DFT results

When an O atom (neighbours Zn at 1.87 Å (which has 3 O), In at 2.15 Å (5 O), In at 2.16 Å (4 O), Zn at 2.40 Å (5 O); 3.57 Å from the defect) at an O vacancy (charge +1; the missing O was bonded to 1 In, 1 Ga and 1 Zn; nearest metals In at 2.0 Å, Zn at 2.0 Å, Ga at 2.6 Å, Ga at 3.2 Å and In at 3.8 Å) in non-crystalline InGaZnO4 formed by cooling at 3 kelvin per picosecond is calculated with HSE06 on r2SCAN geometries (remark: not checked against measurements; a learned potential made the glass; it may ionize in a larger cell; this form is never the stable one in HSE06), the oxygen-17 isotropic hyperfine coupling (HFC) is -49.7 MHz, the smallest-magnitude ¹⁷O A-tensor principal component is -44.2 MHz, the ¹⁷O hyperfine tensor eigenvalue of second-largest magnitude is -44.3 MHz and the principal ¹⁷O hyperfine coupling constant of largest magnitude is -60.4 MHz.
When an O atom (neighbours Ga at 1.83 Å (which has 3 O), In at 2.16 Å (5 O), In at 2.29 Å (5 O); 2.95 Å from the defect) at an O vacancy (charge +1; the missing O was bonded to 3 In and 1 Ga; nearest metals Ga at 1.9 Å, In at 2.3 Å, In at 2.5 Å, In at 2.8 Å and In at 3.5 Å) in amorphous In-Ga-Zn oxide (In:Ga:Zn = 10:1:1) is calculated with LAK on r2SCAN geometries (remark: not checked against measurements; a learned potential made the glass; this form is never the stable one in HSE06), the oxygen-17 isotropic hyperfine coupling (HFC) is -42.8 MHz, the smallest-magnitude ¹⁷O A-tensor principal component is -30.7 MHz, the ¹⁷O hyperfine tensor eigenvalue of second-largest magnitude is -31.0 MHz and the principal ¹⁷O hyperfine coupling constant of largest magnitude is -66.6 MHz.
We ran r2SCAN on an O atom (neighbours Ga at 1.92 Å (which has 4 O), Ga at 1.94 Å (4 O), In at 2.34 Å (5 O), In at 2.38 Å (6 O); 3.14 Å from the defect) at an O vacancy holding two H (charge +1; as H2; the missing O was bonded to 1 In, 1 Ga and 1 Zn; nearest metals Ga at 2.0 Å, Zn at 2.0 Å, In at 2.9 Å, Ga at 3.1 Å and Ga at 3.2 Å) in amorphous In-Ga-Zn oxide (In:Ga:Zn = 1:2:1) (remark: not checked against measurements; a learned potential made the glass; this form is never the stable one in HSE06) and found that its oxygen-17 isotropic hyperfine coupling (HFC) is -30.2 MHz, its smallest-magnitude ¹⁷O A-tensor principal component is -20.7 MHz, its ¹⁷O hyperfine tensor eigenvalue of second-largest magnitude is -20.9 MHz and its principal ¹⁷O hyperfine coupling constant of largest magnitude is -48.9 MHz.
When an O atom (neighbours Ga at 1.84 Å (which has 4 O), Ga at 1.85 Å (3 O), Zn at 1.97 Å (4 O); 2.59 Å from the defect) at an O vacancy (charge +1; the missing O was bonded to 2 Ga and 1 Zn; nearest metals Ga at 1.8 Å, Zn at 2.4 Å, Ga at 3.0 Å, Ga at 3.1 Å and Ga at 3.2 Å) in amorphous Ga-Zn oxide (Ga:Zn = 2:1) is calculated with HSE06 on r2SCAN geometries (remark: not checked against measurements; a learned potential made the glass; this form is never the stable one in HSE06), the oxygen-17 isotropic hyperfine coupling (HFC) is -63.3 MHz, the smallest-magnitude ¹⁷O A-tensor principal component is -51.0 MHz, the ¹⁷O hyperfine tensor eigenvalue of second-largest magnitude is -51.8 MHz and the principal ¹⁷O hyperfine coupling constant of largest magnitude is -87.1 MHz.
We ran r2SCAN on an O atom (neighbours In at 2.11 Å (which has 4 O), In at 2.11 Å (5 O), In at 2.24 Å (5 O); 2.19 Å from the defect) at an O vacancy holding one H (charge 0; as H on metal; the missing O was bonded to 2 In, 1 Ga and 1 Zn; nearest metals Zn at 1.9 Å, In at 1.9 Å, Zn at 2.7 Å, In at 2.7 Å and In at 3.5 Å) in amorphous mixed oxide of indium, gallium and zinc in the atomic proportions 4:1:1 (remark: not checked against measurements; a learned potential made the glass; it may ionize in a larger cell; this form is never the stable one in HSE06) and found that its oxygen-17 isotropic hyperfine coupling (HFC) is -55.1 MHz, its smallest-magnitude ¹⁷O A-tensor principal component is -37.0 MHz, its ¹⁷O hyperfine tensor eigenvalue of second-largest magnitude is -37.4 MHz and its principal ¹⁷O hyperfine coupling constant of largest magnitude is -91.0 MHz.
When an O atom (neighbours Ga at 1.84 Å (which has 4 O), Ga at 1.85 Å (4 O), Ga at 1.93 Å (3 O); 3.67 Å from the defect) at an O vacancy (charge +1; the missing O was bonded to 3 Ga; nearest metals Ga at 1.8 Å, Ga at 2.1 Å, Ga at 2.6 Å, Ga at 3.1 Å and Ga at 3.1 Å) in amorphous Ga-Zn oxide (Ga:Zn = 5:1) is calculated with HSE06 on r2SCAN geometries (remark: not checked against measurements; a learned potential made the glass; this form is never the stable one in HSE06), the oxygen-17 isotropic hyperfine coupling (HFC) is -60.4 MHz, the smallest-magnitude ¹⁷O A-tensor principal component is -52.4 MHz, the ¹⁷O hyperfine tensor eigenvalue of second-largest magnitude is -52.6 MHz and the principal ¹⁷O hyperfine coupling constant of largest magnitude is -76.3 MHz.
We ran HSE06 on r2SCAN geometries on an O atom (neighbours Zn at 1.96 Å (which has 4 O), Zn at 1.97 Å (4 O), Zn at 2.02 Å (5 O), Zn at 2.07 Å (5 O); 2.79 Å from the defect) at interstitial H (charge 0; as H on metal; nearest metals Zn at 1.7 Å, Zn at 1.8 Å, Zn at 2.5 Å, Zn at 2.8 Å and Zn at 2.8 Å) in amorphous In-Zn oxide (In:Zn = 1:3) (remark: a learned potential made the glass; the structure isn't a minimum in HSE06; this form is never the stable one in HSE06) and found that its oxygen-17 isotropic hyperfine coupling (HFC) is -13.5 MHz, its smallest-magnitude ¹⁷O A-tensor principal component is -0.4 MHz, its ¹⁷O hyperfine tensor eigenvalue of second-largest magnitude is -0.4 MHz and its principal ¹⁷O hyperfine coupling constant of largest magnitude is -39.6 MHz.
When an O atom (neighbours Zn at 1.93 Å (which has 4 O), Zn at 1.97 Å (4 O), In at 2.09 Å (5 O); 2.53 Å from the defect) at interstitial H (charge 0; as H on metal; nearest metals Zn at 1.7 Å, In at 2.2 Å, Zn at 2.3 Å, In at 2.6 Å and Zn at 2.9 Å) in amorphous indium zinc oxide with an atomic In:Zn ratio of 1:1 is calculated with HSE06 on r2SCAN geometries (remark: a learned potential made the glass; the structure isn't a minimum in HSE06; this form is never the stable one in HSE06), the oxygen-17 isotropic hyperfine coupling (HFC) is -14.2 MHz, the smallest-magnitude ¹⁷O A-tensor principal component is 4.8 MHz, the ¹⁷O hyperfine tensor eigenvalue of second-largest magnitude is 5.2 MHz and the principal ¹⁷O hyperfine coupling constant of largest magnitude is -52.6 MHz.